Simulation summary

Crystal & Space group & System & Method & Remark & Result & experimental value \\
\hline
monoclinic zirconium titanate & P2$_1$ & (001) surface, 10.3 Å thin film & PBE & - & surface energy γ 2.09 J/m² & - \\
orthorhombic SnPtS$_4$ & Imma & - & PBEsol & - & directionally averaged hole effective mass (harmonic mean) 0.633 m0 & - \\
triclinic InGa$_5$As$_2$Sb$_4$ & P1 & neutral As-on-Sb antisite defect (site 1 of 4), 24-atom cell, chemical potentials of the pure elements & PBE & doubtful & defect formation energy -0.26 eV & - \\
rhombohedral ScZnInO$_4$ & R3m & (11$\bar{2}$0) surface, 6.9 Å thin film & PBE & - & ⟨d$_{NN}$⟩ 1.998 Å; separation of the film's two opposite outermost atomic planes 5.305 Å; shortest nearest-neighbor distance 1.902 Å & - \\
orthorhombic CdHgS$_2$ & Pmn2$_1$ & (110) surface, 14.6 Å thin film & revTPSS & - & electron affinity 4.70 eV & - \\
CuAu-type InGaAs$_2$ & - & Cd atom occupying a Ga lattice site, 1 in every 8 substituted & PET-OMat-S (machine-learned potential) & - & ΔE$_{sub}$ 0.60 eV & - \\
tetragonal CSi$_3$ & P$\bar{4}$m2 & P atom occupying a Si lattice site (next to 2 C), 1 in every 24 substituted & PBEsol & - & ΔE$_{sub}$ 0.59 eV & - \\
rhombohedral SnGe & R$\bar{3}$m & Sb atom occupying a Sn lattice site, 1 in every 14 substituted & PBE & - & density of states within about 0.4 eV of the Fermi energy 0.193 states/eV per atom & - \\
MgO & - & (110) film, about 10 Å thick & PBE & - & unit-cell parameter a 3.003 Å; length of lattice vector b 4.247 Å; ⟨d$_{NN}$⟩ 2.065 Å; thickness excluding van der Waals radii 8.922 Å & - \\
tetragonal LaAuAl$_3$ & I4mm & Pt atom occupying an Au lattice site, 1 in every 5 substituted & r2SCAN & - & unit-cell parameter a 4.363 Å; c 10.88 Å; doped-site bond distance d$_{avg}$, averaged over the 5 nearest neighbours 2.479 Å; per-atom volume change ΔV/V$_0$ -0.395 % & - \\
monoclinic HfSi$_3$O$_8$ & C2 & neutral vacant Si site (site 2 of 2), 24-atom cell, chemical potentials of the pure elements & PBEsol & doubtful & defect formation energy 13.21 eV & - \\
monoclinic gallium telluride & - & 2D sheet, N = 2 layers & SevenNet-l3i5+D3(BJ) (machine-learned potential) & - & cleavage energy E$_{cl}$ 0.33 J/m² & - \\
cubic AuInGa & F$\bar{4}$3m & Pb atom occupying an In lattice site, 1 in every 8 substituted & PBEsol & - & unit-cell parameter a 6.360 Å; doped-site bond distance d$_{avg}$, averaged over the 4 nearest neighbours 2.819 Å; per-atom volume change ΔV/V$_0$ 1.156 % & - \\
Mg2ZnO3 & Immm & - & PBE & - & formation energy per atom -2.26 eV/atom & - \\
monoclinic Be$_2$CdZnTe$_3$Se & Cm & (010) surface, 8.2 Å thin film & HSE06@PBE & - & calculated E$_g$ (direct) 3.000 eV & - \\
L10 NiFe & P4/mmm & (110) surface, 7.1 Å film & PBEsol & - & density of states within about 0.2 eV of the Fermi energy 1.086 states/eV per atom; largest single-site spin moment (m$_{max}$) 2.983 μ_B & - \\
B2 VMn & - & (110) surface, 10.2 Å thin film & LDA & doubtful & density of states within about 0.2 eV of the Fermi energy 0.860 states/eV per atom & - \\
monoclinic WMoS$_3$Se & Cm & - & PBE+D3(BJ) & - & calculated E$_g$ (direct) 1.509 eV & - \\
orthorhombic Cd$_4$HgTe$_5$ & Imm2 & - & PET-OMat-S (machine-learned potential) & - & lowest optical-branch frequency at the BZ center (negative for an imaginary mode) 22.35 1/cm & - \\
tetragonal cadmium selenide & P4/nmm & - & r2SCAN+D4 & - & incompressibility 29 GPa & CdSe (P63mc): bulk modulus = 53 GPa \\
ordered Ba$_{0.5}$Sr$_{0.5}$HfO$_3$ & I$\bar{4}$2m, tetragonal & - & PBEsol & - & electron effective mass 0.61 m0 & - \\
trigonal Ge$_5$Si$_2$C & P3m1 & (11$\bar{2}$0) surface, 5.7 Å thin film & PBEsol & - & calculated band gap E$_g$ 0.00 eV & - \\
IrPd2NiGe2 & P21/m & (010) surface, 3.8 Å film & PBE & - & ⟨d$_{NN}$⟩ 2.459 Å; separation of the film's two opposite outermost atomic planes 2.222 Å; shortest nearest-neighbor distance 2.392 Å & - \\
SrHg & R-3m & - & PBEsol & - & density of states within about 0.4 eV of the Fermi energy 0.648 states/eV per atom; Drude plasma energy ħω_p averaged over directions 5.160 eV; basal-plane Drude plasma energy ħω_p 5.169 eV; ω$_p$ ∥ c 5.142 eV; bulk resistivity × MFP, directional mean 14.72 10⁻¹⁶ Ω m²; in-plane ρλ product 14.74 10⁻¹⁶ Ω m² & - \\